First-principles data

r²SCAN predicts that a (11-20)-oriented surface of TlMnVCl6 (thallium manganese vanadium chloride) (space group P312, no. 149) (6.3 Å thick layer) (remark: doubtful: the reference from which the result counts may be unsound) has a surface formation energy of 0.1 J m⁻². r²SCAN gives a (100)-oriented surface of Ca3Zn intermetallic (space group Pnma, no. 62) (7.9 Å thick layer) a surface formation energy of 0.6 J m⁻². HSE06 predicts that a (001)-oriented surface of SrGeN2 (space group P21/c, no. 14) (5.2 Å thick layer) has a surface formation energy of 1.2 J m⁻². PET-OMAD-S (machine-learned potential) predicts that a (110)-oriented surface of TaAu2Cu intermetallic (space group P4mm, no. 99) (6.1 Å thick layer) has a surface formation energy of 1.7 J m⁻². vdW-DF-C09 predicts that a (11-20)-oriented surface of BaRh2In intermetallic (space group R-3m, no. 166) (6.9 Å thick layer) (remark: doubtful: it includes the strain energy of another functional's geometry) has a surface formation energy of 1.3 J m⁻². PBEsol predicts that a (001)-oriented surface of Ba4PdAu intermetallic (space group C2/c, no. 15) (9.5 Å thick layer) has a surface formation energy of 0.4 J m⁻². optPBE-vdW gives a (010)-oriented surface of Ca3PdNi intermetallic (space group P21/m, no. 11) (6.2 Å thick layer) (remark: doubtful: it includes the strain energy of another functional's geometry) a surface formation energy of 0.8 J m⁻². PBEsol gives a (100)-oriented surface of Sr2CaAu intermetallic (space group Pnma, no. 62) (11.9 Å thick layer) a surface formation energy of 0.6 J m⁻². optPBE-vdW gives a (001)-oriented surface of Ca2RuSi2 (calcium ruthenium silicide) (space group C2/m, no. 12) (8.8 Å thick layer) (remark: doubtful: it includes the strain energy of another functional's geometry) a surface formation energy of 1.0 J m⁻². LDA gives a (110)-oriented surface of half-Heusler NiScSb (12.8 Å thick layer) (remark: doubtful: it includes the strain energy of another functional's geometry) a surface formation energy of 1.8 J m⁻². HSE06 predicts that a (010)-oriented surface of MgSc5Se6 (magnesium scandium selenide) (space group C2/m, no. 12) (11.5 Å thick layer) (remark: doubtful: it includes the strain energy of another functional's geometry) has a surface formation energy of 0.8 J m⁻². r²SCAN gives the (010) surface of La3NPBi (space group P21/m) (4.3 Å film) a surface formation energy of 0.8 J m⁻². HSE06 predicts that a (110)-oriented surface of NbW2Mo4 intermetallic (space group I4mm, no. 107) (11.1 Å thick layer) (remark: doubtful: it includes the strain energy of another functional's geometry) has a surface formation energy of 3.3 J m⁻². LDA gives the (010) surface of MnFe2Ni3 (space group Amm2) (6.9 Å film) (remark: doubtful: it includes the strain energy of another functional's geometry) a surface formation energy of 3.1 J m⁻². PBEsol gives a (100)-oriented surface of Rb2UO4 (rubidium uranium oxide) (space group I4/mmm, no. 139) (8.7 Å thick layer) a surface formation energy of 0.6 J m⁻². r2SCAN+rVV10 gives a (010)-oriented surface of RuRh2Co2Al5 intermetallic (space group Cm, no. 8) (4.1 Å thick layer) (remark: doubtful: it includes the strain energy of another functional's geometry) a surface formation energy of 2.5 J m⁻². PBEsol gives a (100)-oriented surface of Au2SnBi intermetallic (space group Pmmn, no. 59) (4.4 Å thick layer) a surface formation energy of 0.6 J m⁻². vdW-DF-cx gives the (100) surface of Au8Zn2Sn (space group C2/m) (21.2 Å film) (remark: doubtful: it includes the strain energy of another functional's geometry) a surface formation energy of 1.7 J m⁻². PBEsol predicts that a (110)-oriented surface of LaSb (lanthanum antimonide) (space group P4/mmm, no. 123) (11.7 Å thick layer) has a surface formation energy of 0.8 J m⁻². r²SCAN predicts that a (001)-oriented surface of Pd2Au2AgCu2 intermetallic (space group C2/m, no. 12) (5.9 Å thick layer) has a surface formation energy of 1.5 J m⁻². HSE12s predicts that the (100) surface of TaRhNiCu (space group I-4m2) (5.7 Å film) (remark: doubtful: it includes the strain energy of another functional's geometry) has a surface formation energy of 2.6 J m⁻². BLYP predicts that a (11-20)-oriented surface of ZrCrAlC (zirconium chromium aluminum carbide) (space group P-6m2, no. 187) (6.1 Å thick layer) (remark: doubtful: it includes the strain energy of another functional's geometry) has a surface formation energy of 1.4 J m⁻². SevenNet-l3i5 (machine-learned potential) gives the (10-10) surface of TaAgS2 (space group P63/mmc) (11.4 Å film) a surface formation energy of 0.9 J m⁻². r2SCAN+SOC gives a (101)-oriented surface of Ba3Mg2Zn intermetallic (space group P4/mmm, no. 123) (11.7 Å thick layer) (remark: doubtful: it includes the strain energy of another functional's geometry) a surface formation energy of 0.5 J m⁻². PET-MAD-S 1.6+D3(BJ) (machine-learned potential) gives a (100)-oriented surface of Na4TlI5 (sodium thallium iodide) (space group Immm, no. 71) (9.1 Å thick layer) a surface formation energy of 0.3 J m⁻². LDA predicts that a (100)-oriented surface of Ag2Al intermetallic (space group C2/c, no. 15) (14.2 Å thick layer) (remark: doubtful: it includes the strain energy of another functional's geometry) has a surface formation energy of 1.3 J m⁻². r²SCAN gives a (11-20)-oriented surface of Cd3MgSeTe3 (space group P3m1, no. 156) (11.3 Å thick layer) a surface formation energy of 0.3 J m⁻². HSEsol gives a (110)-oriented surface of Nb4TaCN4 (space group I4mm, no. 107) (8.8 Å thick layer) (remark: doubtful: it includes the strain energy of another functional's geometry) a surface formation energy of 1.6 J m⁻². r²SCAN gives the (11-20) surface of IrCo4Ag3 (space group P3m1) (6.7 Å film) a surface formation energy of 1.5 J m⁻². HISS gives the (100) surface of Cu3Ge (space group I4/mmm) (3.7 Å film) (remark: doubtful: it includes the strain energy of another functional's geometry) a surface formation energy of 1.2 J m⁻². LDA predicts that the (110) surface of HfPtCuIn (space group F-43m) (6.8 Å film) (remark: doubtful: it includes the strain energy of another functional's geometry) has a surface formation energy of 2.0 J m⁻². HSE06 predicts that the (110) surface of CoNi2Ga3 (space group P4/mmm) (8.0 Å film) (remark: doubtful: it includes the strain energy of another functional's geometry) has a surface formation energy of 1.4 J m⁻².